| Compound | Symmetry | Case | Theory | Remark | Result | measured |
|---|---|---|---|---|---|---|
| orthorhombic TiSrO2 | Cmcm | - | r2SCAN+U | - | volume per atom 15.7 Å³/atom | - |
| hexagonal BiGaZr5 | P-6 | - | r²SCAN | - | theoretical electronic band gap 0.00 eV | - |
| rhombohedral TiMnNi2O6 | R3 | - | r2SCAN+U | - | spin-spiral stabilization energy relative to the most stable collinear configuration 0.0 meV per magnetic atom; turn angle per unit length of the magnetic spiral 0 ° per nm; spin-spiral turn angle between the closest neighbors that turn, measured from collinear alignment 0.00 deg; portion of the energy cost of twisting the magnetic order offset by frustrated couplings 0.00 % | - |
| Ti4O3N2 | Immm | - | r²SCAN | - | heat of formation -2.62 eV per atom | - |
| rhombohedral AsF6B | R3 | - | r2SCAN+rVV10 | - | volume per atom 13.9 Å³/atom | - |
| tetragonal MoCuCsS4 | I-4 | - | r²SCAN | - | net spin moment 0.00 μ_B/atom | - |
| LaW2As5 | P4/mmm | - | r2SCAN+rVV10 | - | volume per atom 19.0 Å³/atom | - |
| monoclinic Au2PtO5 | P21/c | - | r²SCAN | - | volume per atom 13.0 Å³/atom | - |
| orthorhombic Mo3InN5 | Amm2 | - | r²SCAN | - | volume per atom 12.1 Å³/atom | - |
| triclinic RuCrO5 | P-1 | - | r2SCAN+rVV10 | - | volume per atom 11.8 Å³/atom | - |
| tetragonal Pt3IrCoFeMo2 | P4mm | - | r²SCAN | - | volume per atom 14.3 Å³/atom | - |
| cubic CrTi15C16 | Im-3m | - | r²SCAN | - | net spin moment 0.00 μ_B/atom | - |
| cubic ordered Sc0.75Ga0.25N | P-43m | - | r²SCAN | - | volume per atom 13.7 Å³/atom | - |
| orthorhombic Bi2CaSrFr2 | Pmc21 | - | r2SCAN+rVV10 | - | volume per atom 44.0 Å³/atom | - |
| cubic Ir2Al2Ba3O12 | Pn-3m | - | r²SCAN | - | heat of formation -2.12 eV per atom | - |
| cubic Cu4MgLa | F-43m | - | r²SCAN | - | net spin moment 0.00 μ_B/atom | - |
| triclinic TlRb7Ge7SiTe12 | P1 | - | HSE | - | theoretical Eg (direct) 2.09 eV; theoretical Eg (with SOC) 1.92 eV | - |
| MoTcP2 | Pmm2 | - | r²SCAN | - | theoretical electronic band gap 0.00 eV | - |
| GeS3 | C2 | - | r2SCAN+rVV10 | - | heat of formation -0.29 eV per atom | - |
| tetragonal CdPbCs2O4 | I-4 | - | r²SCAN | - | volume per atom 21.9 Å³/atom | - |
| triclinic BiGaO5C | P-1 | - | r2SCAN+rVV10 | - | heat of formation -1.67 eV per atom | - |
| monoclinic Y2CaTe4 | P2/m | - | r2SCAN+rVV10 | - | elastic shear modulus 25 GPa; modulus of elasticity in tension 60 GPa | - |
| trigonal SrAs2O6 | P-31m | - | r2SCAN+rVV10 | - | volume per atom 12.3 Å³/atom | - |
| CoFe3In3SnO12 | P63mc | - | HSE | - | volume per atom 11.8 Å³/atom | - |
| BaY2Mg2C3 | Pm | - | r²SCAN | the magnetic order is undecided | net spin moment 0.01 μ_B/atom | - |
| monoclinic Al3MnCa2 (1 0 1) surface | C2 | - | r²SCAN | - | workfunction 3.20 eV | - |
| triclinic Co2CuO4 | P-1 | - | r2SCAN+U | - | net spin moment 0.00 μ_B/atom | - |
| hexagonal La2Sr3Sb4 | P63/mmc | - | r²SCAN | - | theoretical electronic band gap 0.56 eV | - |
| GaRhO2(SeO3) | Pna21 | no spin | r2SCAN+U+rVV10 | - | ρ 6.38 g/cm³ | - |
| hexagonal Co6B | P63/mmc | - | r²SCAN | - | volume per atom 9.9 Å³/atom | - |
| tetragonal Al2S3 | I-42d | - | r²SCAN | - | heat of formation -1.16 eV per atom | Al2S3 (P61): formation enthalpy = -172.9 kcal/mol (298 K, combustion microbomb calorimetry) |
| Ba4CuN3 | C2/m | - | r²SCAN | - | theoretical electronic band gap 0.00 eV | - |